{"formula": "Na3N", "sg": "Pm-3m", "xc": "PBEsol", "single-crystal elastic constant C44 [GPa]": 7.10, "ν_H": 0.273, "longitudinal acoustic velocity (polycrystalline average) [km/s]": 5.444, "isotropic aggregate V_S [km/s]": 3.044, "θ_D from the mean sound velocity [K]": 341.1}
{"formula": "Cu₁₂InSn₂", "sg": "I4/m", "xc": "PET-OMAD-S (machine-learned potential)", "single-crystal elastic constant C44 [GPa]": 61.12, "ν_H": 0.395, "longitudinal acoustic velocity (polycrystalline average) [km/s]": 4.089, "isotropic aggregate V_S [km/s]": 1.703, "θ_D from the mean sound velocity [K]": 242.2}
{"formula": "Co₂Ni₇", "sg": "P-31m", "xc": "PET-OMat-S (machine-learned potential)", "single-crystal elastic constant C44 [GPa]": 84.03, "ν_H": 0.283, "longitudinal acoustic velocity (polycrystalline average) [km/s]": 5.966, "isotropic aggregate V_S [km/s]": 3.284, "θ_D from the mean sound velocity [K]": 493.5}
{"formula": "Mn₇Ru", "sg": "I4/mmm", "xc": "MACE-MPA-0 (machine-learned potential)", "remark": "not the ground state", "single-crystal elastic constant C44 [GPa]": 115.6, "ν_H": 0.282, "longitudinal acoustic velocity (polycrystalline average) [km/s]": 5.221, "isotropic aggregate V_S [km/s]": 2.876, "θ_D from the mean sound velocity [K]": 420.8}
{"formula": "AsB₂Sb", "sg": "R3m", "case": "in the B₂PSb lattice", "xc": "PET-OMAD-S (machine-learned potential)", "single-crystal elastic constant C44 [GPa]": 78.67, "ν_H": 0.256, "longitudinal acoustic velocity (polycrystalline average) [km/s]": 6.633, "isotropic aggregate V_S [km/s]": 3.798, "θ_D from the mean sound velocity [K]": 514.3}
{"formula": "CrMn₈Ta₆V", "sg": "I4/mmm", "xc": "PET-OMat-S (machine-learned potential)", "single-crystal elastic constant C44 [GPa]": 79.70, "ν_H": 0.288, "longitudinal acoustic velocity (polycrystalline average) [km/s]": 5.242, "isotropic aggregate V_S [km/s]": 2.860, "θ_D from the mean sound velocity [K]": 397.0}
{"formula": "HgS₂Se₂Zn₃", "sg": "R3m", "xc": "SevenNet-0 (machine-learned potential)", "single-crystal elastic constant C44 [GPa]": 17.91, "ν_H": 0.337, "longitudinal acoustic velocity (polycrystalline average) [km/s]": 3.919, "isotropic aggregate V_S [km/s]": 1.942, "θ_D from the mean sound velocity [K]": 226.4}
{"formula": "NaPb₂RbSb₂", "sg": "P3m1", "xc": "PET-OMat-S (machine-learned potential)", "single-crystal elastic constant C44 [GPa]": 9.58, "ν_H": 0.276, "longitudinal acoustic velocity (polycrystalline average) [km/s]": 2.249, "isotropic aggregate V_S [km/s]": 1.252, "θ_D from the mean sound velocity [K]": 123.3}
{"formula": "Fe₂InO₆Ta", "sg": "R3", "xc": "PET-OMat-S (machine-learned potential)", "single-crystal elastic constant C44 [GPa]": 46.12, "ν_H": 0.353, "longitudinal acoustic velocity (polycrystalline average) [km/s]": 5.708, "isotropic aggregate V_S [km/s]": 2.719, "θ_D from the mean sound velocity [K]": 397.7}
{"formula": "FeCoNi5", "sg": "R3m", "xc": "PET-OMat-S (machine-learned potential)", "single-crystal elastic constant C44 [GPa]": 80.13, "ν_H": 0.277, "longitudinal acoustic velocity (polycrystalline average) [km/s]": 5.772, "isotropic aggregate V_S [km/s]": 3.208, "θ_D from the mean sound velocity [K]": 479.8}
{"formula": "Cs5KP2", "sg": "P-6m2", "xc": "SevenNet-0 (machine-learned potential)", "single-crystal elastic constant C44 [GPa]": 6.04, "ν_H": 0.375, "longitudinal acoustic velocity (polycrystalline average) [km/s]": 2.235, "isotropic aggregate V_S [km/s]": 0.999, "θ_D from the mean sound velocity [K]": 94.32}
{"formula": "Ga4As3Sb", "sg": "P-4m2", "case": "on the lattice of In4As3Sb", "xc": "PBEsol", "single-crystal elastic constant C44 [GPa]": 30.28, "ν_H": 0.059, "longitudinal acoustic velocity (polycrystalline average) [km/s]": 3.628, "isotropic aggregate V_S [km/s]": 2.483, "θ_D from the mean sound velocity [K]": 260.5}
{"formula": "Ni₂PbY", "sg": "P6₃/mmc", "xc": "PET-OMat-S (machine-learned potential)", "single-crystal elastic constant C44 [GPa]": 44.19, "ν_H": 0.318, "longitudinal acoustic velocity (polycrystalline average) [km/s]": 4.057, "isotropic aggregate V_S [km/s]": 2.095, "θ_D from the mean sound velocity [K]": 264.7}
{"formula": "RbCdBiBr6", "sg": "P312", "xc": "PET-OMAD-S (machine-learned potential)", "single-crystal elastic constant C44 [GPa]": 4.78, "ν_H": 0.338, "longitudinal acoustic velocity (polycrystalline average) [km/s]": 1.970, "isotropic aggregate V_S [km/s]": 0.974, "θ_D from the mean sound velocity [K]": 97.09}
{"formula": "Na2CdGeS4", "sg": "I-42m", "xc": "PET-MAD-S 1.6 (machine-learned potential)", "single-crystal elastic constant C44 [GPa]": 5.18, "ν_H": 0.393}
{"formula": "CCr₂In₂", "sg": "P6₃/mmc", "xc": "PET-OMat-S (machine-learned potential)", "single-crystal elastic constant C44 [GPa]": 34.81, "ν_H": 0.287, "longitudinal acoustic velocity (polycrystalline average) [km/s]": 4.596, "isotropic aggregate V_S [km/s]": 2.514, "θ_D from the mean sound velocity [K]": 336.8}
{"formula": "BiKSSe", "sg": "R3m", "case": "ordering with R3m symmetry, 50% of pairs unlike", "xc": "PET-OMAD-S+D3(BJ) (machine-learned potential)", "single-crystal elastic constant C44 [GPa]": 32.17, "largest normal-mode wavenumber at the simulation cell's Brillouin-zone center [cm⁻¹]": 231.6, "energy measured from that of the R3m ordering with an unlike-pair fraction of 33% [meV/atom]": 0.115, "ν_H": 0.255, "longitudinal acoustic velocity (polycrystalline average) [km/s]": 3.644, "isotropic aggregate V_S [km/s]": 2.089}
{"formula": "NiCo4Pd", "sg": "P3m1", "xc": "PET-OMat-S (machine-learned potential)", "single-crystal elastic constant C44 [GPa]": 65.34, "ν_H": 0.300, "longitudinal acoustic velocity (polycrystalline average) [km/s]": 5.540, "isotropic aggregate V_S [km/s]": 2.959, "θ_D from the mean sound velocity [K]": 433.2}
{"formula": "Hf3Zr3Ge2Si", "sg": "P-62m", "xc": "PET-OMat-S (machine-learned potential)", "single-crystal elastic constant C44 [GPa]": 74.33, "ν_H": 0.302, "longitudinal acoustic velocity (polycrystalline average) [km/s]": 4.691, "isotropic aggregate V_S [km/s]": 2.500, "θ_D from the mean sound velocity [K]": 307.4}
{"formula": "Li₂MnSiTe₄", "sg": "I-42m", "xc": "PBEsol", "single-crystal elastic constant C44 [GPa]": 7.89, "maximum site-projected spin moment [μ_B]": 4.040, "ν_H": 0.362, "longitudinal acoustic velocity (polycrystalline average) [km/s]": 3.151, "isotropic aggregate V_S [km/s]": 1.463, "θ_D from the mean sound velocity [K]": 160.0}
{"formula": "Ga6As5Sb", "sg": "P3m1", "case": "on the lattice of Al6As5Sb", "xc": "PBEsol", "single-crystal elastic constant C44 [GPa]": 34.88, "ν_H": 0.246, "longitudinal acoustic velocity (polycrystalline average) [km/s]": 4.623, "isotropic aggregate V_S [km/s]": 2.684, "θ_D from the mean sound velocity [K]": 308.1}
{"formula": "O₆SY₂", "sg": "I-42m", "measured": "O6SY2 (phase not stated): Debye temperature = 360 K (powder, calorimetric, common value for Y, La, Eu compounds, ±50 K)", "xc": "MACE-MPA-0 (machine-learned potential)", "single-crystal elastic constant C44 [GPa]": 15.94, "ν_H": 0.372, "longitudinal acoustic velocity (polycrystalline average) [km/s]": 6.307, "isotropic aggregate V_S [km/s]": 2.850, "θ_D from the mean sound velocity [K]": 406.6}
{"formula": "BiIn₂P", "sg": "P-4m2", "xc": "PBEsol", "single-crystal elastic constant C44 [GPa]": 19.92, "ν_H": 0.333, "longitudinal acoustic velocity (polycrystalline average) [km/s]": 3.373, "isotropic aggregate V_S [km/s]": 1.688, "θ_D from the mean sound velocity [K]": 179.1}
{"formula": "Cr₂MnV₅", "sg": "I4/mmm", "case": "in the TiV₅Cr₂ lattice", "xc": "PBEsol", "single-crystal elastic constant C44 [GPa]": 21.65, "maximum site-projected spin moment [μ_B]": 0.000, "longitudinal acoustic velocity (polycrystalline average) [km/s]": 5.924, "isotropic aggregate V_S [km/s]": 2.501, "θ_D from the mean sound velocity [K]": 360.1}